Computed values

Within r2SCAN+rVV10, the band of the umbrella of CH3 bonded to C (one mode per cell) at the reacting site before the step O-H* + O-Si(nPr)Cl2* → (O)2Si(nPr)Cl* + HCl (earlier: Si(nPr)Cl3 binds at O-H and loses Cl as HCl) on amorphous SiO2 with 4.1 OH per nm² (1.5 nm² cell) (remark: such values missed their lab check in r2SCAN+rVV10; one small patch, and a learned potential made the glass) is found to have a harmonic wavenumber of 1397 cm-1.

Within rev-vdW-DF2, the band of the symmetric W-F stretch of F bonded to W (one mode per cell) at the reacting site after the step O-H* + WF6 → O-WF5* + HF on HfO₂(1̄11) (monoclinic, hydroxylated, terminal OH 2.3/nm², bridging OH 2.3/nm²) (1.3 nm² supercell) (remark: such values missed their lab check in r2SCAN+rVV10; other bonds also changed, which the equation doesn't show; the product may have lower forms) is found to have a harmonic wavenumber of 685 cm-1.